{"formula": "initially bare W(110), after adsorbing 7.1 Cl per nm²", "case": "removal of one surface atom as WCl4(g), 0.85 nm² cell", "xc": "rev-vdW-DF2//r²SCAN+rVV10", "remark": "not checked against measurements; an upper bound", "energy cost of removal at the easiest site found, with any ligands abstracted from the surface [eV]": 9.04}
{"formula": "Ti3AlC(001)/m-HfO2(001)/Ti3AlC(001) stack", "case": "O atom (bonded to 2 Hf at 2.00 to 2.03 Å and 1 Ti at 2.15 Å; 2.9 Å from the defect's centre; 2.1 Å into the monoclinic HfO2(001) from the electrode's outer plane) at interstitial N (0.4 Å outside the electrode's outer plane) in a stack", "xc": "PBEsol ΔSCF on r²SCAN geometries", "remark": "atoms' shifts narrowly missed their lab check; one small model of the interface; the stack's own moments are left out; the oxide's binding energies are probably too high", "XPS binding energy of O 1s with respect to the Fermi level, calibrated to a single experimental line [eV]": 531.00}
{"formula": "chlorinated m-HfO2(-111) with 9.2 Cl/nm²", "case": "reaction Hf* + 4 Cl* + 4 HNMe2(g) → Hf vacancy + Hf(NMe2)4(g) + 4 HCl(g) at a top Hf atom (originally bonded to 4 O and 3 Cl), lateral cell area of 1.31 nm²", "xc": "RPBE//r²SCAN+rVV10", "remark": "r2SCAN+rVV10 missed its lab check on which materials etch; includes the strain of a crowded layer; may include a rearrangement of the surface", "net reaction energy per atom removed [eV]": 1.88}
{"formula": "SiHMe3 adsorbed on amorphous Al2O3 with 7.2 OH per nm²", "case": "coverage 0.90 per nm², intact", "xc": "r²SCAN+rVV10", "remark": "one small patch, and a learned potential made the glass; the surface is metastable, as it has a lower form", "sum of the net atomic Bader charges over the adsorbate [e]": 0.01, "ΔE_vac on adsorption [eV]": -0.15}
{"formula": "clean molybdenum (110) surface", "case": "reaction Mo(CO)6 → Mo(CO)5* + CO* at a full inhibitor layer of hexafluoroacetylacetone (enol) (bound by Hhfac → C5HO2F6* + ½ H2; 2.6 per nm²), less one molecule per cell,, lateral cell area: 1.54 nm²", "xc": "rev-vdW-DF2//r²SCAN+rVV10", "remark": "not checked against measurements", "reaction energy with the products still adsorbed, referenced to the separated reactants [eV]": -2.97}
{"formula": "zinc-blende ZnSe", "sg": "F-43m", "case": "C on Se's site, with the pure elements as reservoirs", "xc": "r²SCAN with HSE06 band edges", "remark": "not checked against measurements", "formation energy with the Fermi level at midgap [eV]": 5.51, "favoured charge state with the Fermi energy at the middle of the band gap [e]": -1}
{"formula": "Al9Ir2", "sg": "P21/c", "xc": "rev-vdW-DF2", "maximum phonon frequency without non-analytical term correction (NAC) [cm⁻¹]": 447, "phonon zero-point energy [eV atom⁻¹]": 0.041, "lattice vibrational entropy at T = 298 K per mol of formula units [J/(mol K)]": 300.1}
{"formula": "non-crystalline Si3N4 with 4.3 surface NH2 and 4.3 surface NH per square nanometer", "case": "reaction N-H* + Ru(EtCp)(dmpd) → N-Ru(EtCp)* + Hdmpd (Ru(EtCp)(dmpd) = (2,4-dimethylpentadienyl)(ethylcyclopentadienyl)ruthenium), lateral cell area: 1.16 nm²", "xc": "optB88-vdW//r²SCAN+rVV10", "remark": "not checked against measurements; its edge-sharing tetrahedra may be unusually reactive; one patch of a glass that a learned potential made; the slab has a lower form", "reaction energy with the products still adsorbed, referenced to the separated reactants [eV]": -0.50, "net reaction energy with reactants and products at infinite separation [eV]": 1.37, "by-product desorption energy [eV]": 1.87}
{"formula": "hydroxylated anatase TiO2(001), with 4.7 terminal OH per nm²", "case": "reaction O-H* + InMe3 → O-InMe2* + CH4 (first ligand exchange), 1.28 nm² cell", "xc": "RPBE//r²SCAN+rVV10", "remark": "not checked against measurements", "energy of adsorption before reaction, with negative values for bound states [eV]": -0.03, "overall reaction energy at the best site found, separated reactants to separated products [eV]": -1.55}
{"formula": "Pt4Na3Ge4", "sg": "I-43m", "case": "relaxed using the r2SCAN functional", "xc": "LAK + Boltzmann transport with a constant relaxation time", "remark": "the same calculation in r2SCAN missed its lab check on Hall coefficients for a constant mean free path", "295 K ordinary Hall coeff. (low field, − for electrons, + for holes) [×10⁻¹⁰ m³/C]": 2.24}
{"formula": "the gas-phase reaction Si(OEt)4 → SiH(OEt)3 + MeCHO", "xc": "ωB97M(2)//PBE0-D3(BJ)", "remark": "not checked against measurements", "ΔH‡_298K for a single step [kJ/mol]": 304.6}
{"formula": "the gas-phase dissociative ionization e⁻ + Sn(NEtMe)3 → Sn(NEtMe)2⁺ + NEtMe + 2 e⁻", "xc": "B2GP-PLYP-D3(BJ)//ωB97X-D3(BJ)", "remark": "not checked against measurements", "thermochemical onset at 0 K [eV]": 7.69}
{"formula": "Mg–Se pair (neutral atoms, isolated)", "case": "lowest potential curve found, separated-atom asymptote set to zero", "xc": "scalar-relativistic MP2", "remark": "not checked against measurements", "potential energy of interaction with the atoms 0.2 Å apart [eV]": 7822.1, "potential energy of interaction with the atoms 0.25 Å apart [eV]": 4917.4, "potential energy of interaction with the atoms 0.3 Å apart [eV]": 3219.0, "potential energy of interaction with the atoms 0.35 Å apart [eV]": 2181.8, "potential energy of interaction with the atoms 0.4 Å apart [eV]": 1530.6, "potential energy of interaction with the atoms 0.45 Å apart [eV]": 1111.1}
{"formula": "anatase polymorph of TiO2 with 1 O-site vacancy and substitution of 2 Ti by La per 8 formula units", "case": "most stable of the configurations tested, unstressed, P1 space group, axes in the ideal anatase setting with a ≤ b", "xc": "PBEsol", "remark": "not checked against measurements; the anatase cell is probably only metastable; the anatase cell is partly reconstructed; an anion lies between two sites, so this means little; includes local shifts around the defects", "avg. Ti polar shift ∥ a [Å]": 0.000, "site-averaged Ti polar displacement δ_b [Å]": 0.095, "c component of the average Ti polar displacement [Å]": 0.141, "ionic dipole moment per unit volume from formal charges [μC/cm²]": 25.6}
{"formula": "Al2MgO4 spinel", "case": "copper dopant on a magnesium site", "xc": "DD-RSH-CAM", "remark": "the carriers may be the host's own; a charge may not be stable; a further charge may be stable; this method missed its lab check", "maximum stable charge state, q_max [e]": 3}
{"formula": "polar orthorhombic (Pca21) ZrO2 with Ca on 3.12% of the cation sites and compensating vacancies on 1.56% of the O sites", "case": "(001) film at +2% biaxial strain, one quasi-random Zr31CaO63 cell, uniform polarization reversal with the polar and spacer layers swapping roles", "xc": "r2SCAN", "remark": "the same calculation in r2SCAN+rVV10 missed its lab check; real films switch at far lower fields", "intrinsic coercive field for forward switching, from the steepest slope of the energy path [MV/cm]": 24.2, "backward intrinsic coercive field (maximum-slope estimate from the switching path) [MV/cm]": 15.4}
{"formula": "RhF3", "sg": "R-3c", "measured": "formation enthalpy = -1.557 eV/atom (298 K)", "xc": "r²SCAN+rVV10//rev-vdW-DF2", "remark": "not checked against measurements", "E_f [eV atom⁻¹]": -1.8}
{"formula": "dissociation of adsorbed CH2C(CH)CH2 into CH2C(C)CH2* and H* on Si-terminated t-MoSi2(112) (tetragonal)", "xc": "rev-vdW-DF2", "remark": "not checked against measurements", "ΔE_rxn (species adsorbed separately) [eV]": -0.06}
{"formula": "one platinum atom incorporated on the aluminum sublattice of RhAl at 4.3 Å below the Al/Rh-terminated (110) face", "xc": "r²SCAN+rVV10 on rescaled rev-vdW-DF2 geometries", "remark": "the same calculation in rev-vdW-DF2 missed its lab check on pure metals", "substitution energy E_sub (Pt on the Al site, elemental solid reference states) [eV]": 3.02}
{"formula": "surface reaction CH3CH2CH3(ads) → CH3CH2CH2(ads) + H(ads) on C49-TiSi2(021) with Si termination (lattice parameters a < c < b)", "xc": "rev-vdW-DF2", "remark": "this method missed its lab check", "energy barrier for the surface reaction from the adsorbed initial state [eV]": 1.52, "E_TS − E(gas-phase reactant) [eV]": 1.24}
{"formula": "elementary step AlHCl2* → AlCl2* + H* at the Al/Co-terminated (110) surface of CoAl", "xc": "rev-vdW-DF2", "remark": "this method missed its lab check", "energy barrier for the surface reaction from the adsorbed initial state [eV]": 0.02, "E_TS − E(gas-phase reactant) [eV]": -2.72}
{"formula": "clean ruthenium (0001) surface", "case": "reaction Ru(chd)(CO)3 → Ru(chd)(CO)2* + CO* (Ru(chd)(CO)3 = tricarbonyl(1,3-cyclohexadiene)ruthenium) at a full inhibitor layer of trimethoxy(propyl)silane (bound by Si(nPr)(OMe)3 → SiC6H15O3* + ½ H2; 1.9 per nm²), lateral cell area: 1.57 nm²", "xc": "rev-vdW-DF2//r²SCAN+rVV10", "remark": "not checked against measurements; the inhibitors move aside, over an unknown barrier; the top may be a constrained point on the way into the layer", "saddle-point energy relative to the isolated reactants [eV]": 0.93, "increase in TS energy caused by the inhibitor, relative to the uninhibited surface, each at its best site [eV]": 4.37}
{"formula": "gas-phase dissociation TiCp(OMe)2⁻ → Ti(OMe)2⁻ + Cp", "xc": "ωB97M-V//ωB97X-D3(BJ)", "remark": "not checked against measurements; a ground state's spin is unsure; more diffuse functions might bind the anion more; the ion is at best metastable", "dissociation energy (T = 0 K) [eV]": 3.41}
{"formula": "pristine (100) surface of TiN", "case": "reaction [C4H9S]* + MoO2Br2 → Br* + [C4H9S]MoO2Br at a full inhibitor layer of butanethiol (bound by BuSH → C4H9S* + ½ H2; 5.6 per nm²), lateral cell area: 1.78 nm²", "xc": "rev-vdW-DF2//r²SCAN+rVV10", "remark": "not checked against measurements; from a constrained structure, not a true saddle; the reference layer relaxed to a lower form; the top may be a constrained point on the way into the layer", "saddle-point energy relative to the isolated reactants [eV]": 1.70}
{"formula": "rock salt ZnO with Cd on 50% of the cation sites", "case": "stress-free, one quasi-random Zn24Cd24O48 cell", "xc": "HSE06 on r²SCAN+rVV10 geometries", "remark": "not checked against measurements; an electronic state is unsure", "ΔE_v relative to wurtzite (anion alignment) [eV]": 0.19, "CBM relative to wurtzite CBM (aligned at the anions) [eV]": 0.02}
{"formula": "single helium atom on a suspended graphene membrane with one six-membered ring removed and the 6 pore-rim atoms replaced by oxygen", "xc": "rev-vdW-DF2 on r²SCAN+rVV10 geometries", "remark": "r2SCAN+rVV10 missed its lab check on the few such cases measured", "ΔE_ads in the physisorption well (negative when bound) [eV]": -0.026}
{"formula": "rutile-type TiO2", "case": "(100) film strained 25% of the way to the lattice of MoO2, space group Pnnm, the ideal rutile cell's axes", "xc": "LDA", "remark": "the same calculation in r2SCAN+rVV10 missed its lab check; r2SCAN+rVV10 missed a lab check of how strain shifts anatase's soft mode; undoped rutile TiO2 comes out much too soft", "a-axis soft-mode frequency [cm⁻¹]": 140, "soft-mode wavenumber along b [cm⁻¹]": 128, "frequency of the c-polarised soft phonon [cm⁻¹]": 144, "fraction of the a-axis ionic permittivity due to the soft mode": 0.97, "relative contribution of the soft mode to the lattice dielectric constant along b": 0.97, "ratio of the soft-mode dielectric strength to the ionic permittivity along c": 1}
{"formula": "low-density amorphous structure of InGaZnO4 at 5.53 grams per cubic centimetre", "case": "In atom (bonded to 6 O at 2.14 to 2.33 Å), defect-free quenched configuration #8", "xc": "r2SCAN", "remark": "such values missed their lab check, which had only other elements; a learned potential made the glass", "¹¹⁵In quadrupole coupling C_Q (eQV_zz/h) [MHz]": 116, "electric-field-gradient (EFG) asymmetry η": 0.13}
{"formula": "Bi solute occupying a host-atom site in the Σ5 (310)/[001] symmetric tilt GB of fcc Cu", "case": "GB coverage: 1 Bi/(0.20 nm²), loading: tension along the GB normal, T: 0 K, lateral lattice: fixed, bicrystal: 40 sites, min. width: 3.6 Å, GB spacing: 12 Å", "xc": "PBEsol", "remark": "not checked against measurements; usually a few % past an instability", "ideal tensile strength σ_max (peak normal stress) [GPa]": 13.4}
{"formula": "a-InGaZnO (In:Ga:Zn = 5:1:6)", "case": "In atom (neighbours O at 2.11, 2.13, 2.14, 2.14 and 2.33 Å; nearest metal Zn at 3.02 Å; 5.2 Å from the defect) at an O vacancy (charge +1; the missing O was bonded to 2 In and 1 Ga; nearest metals Ga at 1.6 Å, In at 2.0 Å, Zn at 3.2 Å, Zn at 3.3 Å and In at 3.3 Å)", "xc": "HSE06 on r²SCAN geometries", "remark": "not checked against measurements; a learned potential made the glass; this method's Ga and In couplings were 30 to 70% too small in two measured radicals; the isotropic part lacks core polarization; this form is never the stable one in HSE06", "isotropic hyperfine interaction with the indium-115 nucleus [MHz]": 21.5, "principal ¹¹⁵In hyperfine coupling constant of least magnitude [MHz]": 19.1, "principal hyperfine parameter A_ii of ¹¹⁵In (second largest in magnitude) [MHz]": 19.3, "¹¹⁵In hyperfine interaction along the principal axis of strongest coupling [MHz]": 26.2}
{"formula": "interfacial fluorine interstitial in coincidence-matched CoSi2(111)/Ru(0001) with the CoSi2 slab terminated by Si", "case": "0.86 nm² of interface per solute atom, supercell with 7:13 surface cells, rotation angle 5.2°, in-plane strains in Ru of 2% and 2%", "xc": "r2SCAN", "remark": "not checked against measurements; an idealized interface, with no sites tried inside the Ru; the conductor would break within itself first", "E_seg^FS, interstitial solute from bulk CoSi2 to the CoSi2 fracture surface (negative = bound) [eV]": -4.37}
{"formula": "gas-phase DEA pathway from (SiH3)2O to the fragment anion SiH3O⁻ and its neutral counterpart SiH3", "xc": "CCSD(T)//ωB97X-D3(BJ)", "remark": "not checked against measurements", "thermochemical onset at 0 K [eV]": 2.27}